DFT results

When Si on Zr's site in amorphous Zr41Si11N48 (mean over sites) is calculated with PBEsol on r2SCAN geometries (remark: not checked against measurements; a learned potential made the glass; sites were chosen for an easy hop of the host's atom), the jump barrier into an adjacent zirconium vacancy is 1.47 eV.
We ran r2SCAN+rVV10//rev-vdW-DF2 on CH$_3$C(O)CC(CH$_3$)O(ads) on O-precovered Mo(110) with an O areal density of 11.4 × 10^14 cm⁻² (1.75 nm² of surface per periodic cell) (remark: the same calculation in rev-vdW-DF2 missed its lab check on clean surfaces; the layer has a lower arrangement that the search missed) and found that its formation energy relative to CH$_4$(g), H$_2$O(g) and H$_2$(g) is 4.18 eV.
When an adlayer of iPr-dad on Ni/Si-terminated NiSi(010) (axes b < a < c) (1.73 nm² cell, iPr-dad: 1,4-diisopropyl-1,4-diazabutadiene) is calculated with rev-vdW-DF2, the work function Φ at 2.9 nm⁻² is 3.40 eV and the average net Bader charge on each adsorbate at 2.9 nm^-2 is -1.46 e.
When the complex formed by strontium substituting for lanthanum and a vacant oxygen site in hexagonal lanthanum(III) oxide (charge 0, spin 1/2, on the O site with 6 La at a mean 2.73 Å, about Cs symmetry, nucleus: La with 7 O at 2.36 to 2.72 Å, 6.18 Å from the atom with the most spin) is calculated with PBEsol on HSE06 geometries, the ∫(ρ↑ − ρ↓) dV over the atom's Voronoi cell is 0.001 electrons.
We ran r2SCAN with half a core hole on an O atom (neighbours In at 2.01 Å (which has 6 O), In at 2.10 Å (5 O), In at 2.14 Å (6 O)) in amorphous-phase In$_2$O$_3$ (defect-free, melt-quenched sample 5, broadened by 1 eV, energy scale aligned to the experimental peak of ZnO) (remark: such values missed their lab check; a learned potential made the glass) and found that its X-ray absorption onset E$_{onset}$ at the O K edge (0.25 Mb criterion) is 531.37 eV, its intensity-weighted mean energy of the O K-edge absorption (528–548 eV) is 538.34 eV, its oxygen K-edge absorption peak energy (1st of 2 peaks) is 533.6 eV and its energy of the 2nd of 2 maxima in the oxygen K-edge X-ray absorption spectrum is 536.1 eV.
When the complex formed by magnesium substituting for hafnium and magnesium substituting for hafnium in polar orthorhombic hafnium dioxide (Pca2$_1$) (charge -1, spin 1/2, about C1 symmetry, nucleus: O with 1 O at 1.33 Å, 1 Mg at 2.06 Å and 1 Hf at 2.30 Å, with the most spin) is calculated with HSE06 hybrid DFT (remark: this charge is never the stable one; the electron may be partly the host's own; the sign means little, as η is near 1), the eQV_zz/h at the ¹⁷O nucleus is 13.8 MHz and the η is 0.96.
When osmium vacancy migration in AlOs (Pm-3m) (self-diffusion, chemical potentials bounded by the elemental phases or spontaneous vacancy formation, competing compounds not considered) is calculated with optB86b-vdW on r2SCAN geometries (remark: the same calculation in r2SCAN missed its lab check; an upper bound; diffusion in real samples may be far faster), the activation energy of diffusion with equilibrium vacancies, Os-rich is 4.15 eV and the activation energy of diffusion with equilibrium vacancies, Al-rich is 3.41 eV.
We ran r2SCAN meta-GGA on a free-standing (111) slab, 0.71 nm thick, of Au (gold) (Fm-3m) (3 atomic planes, ordered array of 6.8 Cl adatoms per nm² on the upper surface) and found that its N(E$_F$) per atom of the conductor is 0.418 states/(eV atom).
When the GaF$_2$(H$_2$O)-NHGa(OH)$_2$(H$_2$O) cluster model of GaN at the first transition state of gallium–nitrogen bond scission by HF$_2$⁻ in water (3 further explicit waters, etchant at 1 mol/L, a path on which the metal first binds the new group; at this point: Ga-F forms) is calculated with ωB97M-V/SMD//B3LYP-D4, the Wiberg bond order between the central Ga and the leaving N is 0.58, the charge of the central Ga in Knizia's intrinsic atomic orbital scheme is 1.45 e, the q$_{IAO}$(leaving N) is -0.95 e and the Wiberg bond index (WBI) for the incipient Ga–F bond is 0.13.
We ran DD-PBE0 on HSE06 geometries on the complex formed by lithium substituting for magnesium and nitrogen substituting for oxygen in MgO (magnesia) (Fm-3m) (spin-1/2 center with charge +3, near-Cs symmetry) and found that its spin population summed over all Li atoms is 0.03 electrons, its spin population summed over all Mg atoms is 0.02 electrons, its spin population summed over all N atoms is 0.60 electrons and its spin population summed over all O atoms is 0.34 electrons.
We ran LC-ωPBE-D3(BJ)/SMD//B3LYP-D4 on the reaction of SiF$_3$-OPO(OH)$_2$ (phosphosilicate glass model cluster) with H$_3$PO$_4$ in water to break the Si–O bond (3 extra explicit H2O, [etchant] = 1 M, associative pathway) (remark: this method missed its lab check) and found that its Gibbs free energy barrier at 25 °C (largest rise from the reactants or any preceding minimum, including off-path minima) is 49.2 kJ mol⁻¹ and its log10 of the reaction rate per bond in 1/s from the Eyring equation at 25 °C with 1 M etchant is 4.2.
We ran rev-vdW-DF2 on the band of the torsion of OH bonded to Si (one mode per cell) at the reacting site after the step O-H* + HfCl4 → O-HfCl3* + HCl on OH-terminated amorphous SiO$_2$ (4.1 OH nm⁻²) (cell covering 1.5 square nanometres) (remark: not checked against measurements; one small patch, and a learned potential made the glass; the product may have lower forms; less sure, as it couples to atoms that were held) and found that its integrated IR absorption intensity per cell, polarised along the surface normal is 1.2 km/mol.
We ran HSE06 ΔSCF on r2SCAN+rVV10 geometries on a C atom (in C6H17N2Si; bonded to 2 H and Si, and to Si of the surface) of reacted SiMe2(NMe2)2 (split into C6H17N2Si (on N and Si) and H (on N)) on bare β-Si3N4(0001) (coverage 0.67 per nm²) (remark: its lab check passed, but had no case like this; the surface is metastable, as it has a lower form; other products may be lower) and found that its C 1s core-level binding energy (CLBE, from the surface's pre-adsorption vacuum level, aligned to one measured peak) is 289.34 eV.
We ran harmonic transition-state theory on r2SCAN+rVV10//rev-vdW-DF2 on AlI$_3$(ads) → AlI$_2$(ads) + I(ads) on iPr-dad-precovered (1.2 nm⁻²) Al/Ni-terminated NiAl(110) (1.64 nm² cell, iPr-dad: 1,4-diisopropyl-1,4-diazabutadiene) (remark: the same calculation in rev-vdW-DF2 missed its lab check on clean surfaces' barriers; an adsorbed state may be short-lived; an earlier saddle may be higher; may be too fast, as any rise to the separated fragments isn't counted) and found that its log10 k$_{fwd}$ (s⁻¹) at 200 °C is 12.0, its log10 k$_{fwd}$ (s⁻¹) at 300 °C is 12.0 and its log10 k$_{fwd}$ (s⁻¹) at 400 °C is 12.1.
We ran HSE06 on r2SCAN geometries on a Zn atom (bonded to 4 O; 3.62 Å from the defect) at an O vacancy with one H 2.2 Å away (charge -1; as H on metal; the missing O was bonded to 2 Ga and 1 Zn; the metals nearest to the vacant site are Ga at 1.6 Å, Ga at 1.6 Å, Zn at 2.1 Å, Ga at 3.2 Å and Zn at 3.4 Å) in amorphous InGaZnO4 (cooled at 3 K/ps) (remark: such values missed their lab check; a learned potential made the glass; metals trap two of the electrons, and in HSE06 such forms are almost never as stable as charge +1) and found that its ⁶⁷Zn NQCC (C_Q) is 13.9 MHz.
We ran harmonic transition-state theory on r2SCAN+rVV10//rev-vdW-DF2 on the reaction CH4* → CH3* + H* on Si-terminated MnP-type RhSi(011) (axes b < a < c) precovered with 8.8 CH3 per nm² (1.58 nm² cell) (remark: the same calculation in rev-vdW-DF2 missed its lab check on clean surfaces' barriers; the layer rearranges into a lower form than its reference; the layer has a lower arrangement that the search missed; the barrier may be too high, as the path starts above the reactants' lowest state; counts from the reactant's rearranged layer; the top may be too high, as its layer is in a higher form than the reactant's; the search may have missed a lower arrangement of the layer; the barrier may be too low, as DFT didn't follow the whole path) and found that its log10 k$_{fwd}$ (s⁻¹) at 200 °C is -10.7, its log10 k$_{fwd}$ (s⁻¹) at 300 °C is -7.2 and its log10 k$_{fwd}$ (s⁻¹) at 400 °C is -4.8.
We ran PBEsol ΔSCF on r2SCAN+rVV10 geometries on a C atom (bonded to 3 H and N) of intact adsorbed MeNH2 on bare C54-TiSi2(001) (coverage 0.64 per nm²) (remark: its lab check passed, but had no case like this; the thin slab distorts; the surface is metastable, as it has a lower form) and found that its C 1s core-level binding energy relative to E$_F$ (calibrated against one experimental peak) is 286.54 eV.
When a Ga atom (neighbours O at 1.84, 1.85, 1.90, 1.94 and 2.03 Å; nearest metal Zn at 2.98 Å; 2.53 Å from the defect) at interstitial H (charge +1; as a hydroxyl; nearest metals Zn at 2.4 Å, Ga at 2.5 Å, Ga at 2.5 Å, In at 2.7 Å and In at 2.8 Å) in amorphous oxide with a metal composition of In:Ga:Zn = 1:4:1 is calculated with r2SCAN meta-GGA (remark: such values missed their lab check; a learned potential made the glass), the nuclear quadrupole coupling constant C_Q of ⁷¹Ga is 16.8 MHz and the quadrupole asymmetry parameter η is 0.22.
We ran HSE06 ΔSCF on r2SCAN geometries on the complex formed by sodium substituting for zinc and a vacant zinc site in cubic zinc(II) sulfide (charge -1, atom: Zn with 4 S at 2.30 to 2.41 Å and 1 Na at 2.97 Å, 3.0 Å from the defect) (remark: such values missed their lab check, which had only other elements) and found that its Zn 2p core-level binding energy shift from the defect-free crystal is -0.70 eV.
We ran r2SCAN meta-GGA on the complex formed by gallium substituting for zirconium and a vacant oxygen site in monoclinic zirconium oxide (P2$_1$/c) (minimum-energy configuration at every charge state) (remark: not checked against measurements) and found that its lowest diagonal component of the elastic dipole tensor in its principal axes, for charge state -1 and a Fermi level at the valence band edge (positive if it swells the crystal) is -7.8 eV, its intermediate principal value of the elastic dipole tensor (positive = expansive) for charge state -1, Fermi level at the VBM is -1.1 eV and its maximum eigenvalue of the elastic dipole tensor P$_{ij}$ for q = -1 and E$_F$ = E$_{VBM}$ (positive = expansive) is 1.2 eV.
We ran DD-PBE0 on HSE06 geometries on the complex formed by magnesium substituting for aluminum and the copper interstitial in alpha-aluminium oxide (R-3c) (charge -1, spin 1/2, about C3 symmetry, nucleus: Al with 3 O at 1.79 Å and 1 Cu at 2.12 Å, with the most spin) (remark: this charge is never the stable one; the isotropic part lacks core polarization) and found that its isotropic ²⁷Al HFCC is 1314 MHz and its ²⁷Al anisotropic hyperfine constant b (A∥ = a + 2b) is 37.2 MHz.
We ran PBEsol on HSE06 geometries on tungsten on a lattice site in C (carbon) (Fd-3m) (charge -1, spin 1/2, about D2d symmetry, nucleus: C with 3 C at 1.50 Å and 1 W at 1.86 Å, 1.86 Å from the atom with the most spin, mean of 4 alike) and found that its isotropic HFCC for ¹³C is -10.7 MHz, its dipolar ¹³C hyperfine coupling constant T (A∥ = a$_{iso}$ + 2T) is 0.72 MHz and its ∫(ρ↑ − ρ↓) dV over the atom's Voronoi cell is 0.029 electrons.
When a Ga atom (bonded to 5 O; 3.13 Å from the defect) at an O vacancy holding two H (charge +2; as one H on metal and a hydroxyl; the missing O was bonded to 3 Ga; nearest metals Ga at 1.8 Å, Ga at 1.8 Å, Ga at 2.3 Å, Ga at 2.9 Å and Ga at 3.3 Å) in amorphous-phase Ga$_2$O$_3$ is calculated with r2SCAN meta-GGA (remark: such values missed their lab check; a learned potential made the glass), the nuclear quadrupole coupling constant C_Q of ⁷¹Ga is -17.9 MHz and the quadrupole asymmetry parameter η is 0.42.
We ran HSE06 on r2SCAN+rVV10 geometries on orthorhombic antipolar Hf$_{0.75}$Zr$_{0.25}$O$_2$ (space group No. 61, Pbca) containing barium on 6.25% of its cation sites and charge-balancing oxygen vacancies on 3.12% of its O sites (stress-free, Hf$_{23}$Zr$_7$Ba$_2$O$_{62}$ SQS supercell, one configuration) (remark: not checked against measurements) and found that its ΔE vs. Pca2_1 is -23.7 meV per formula unit.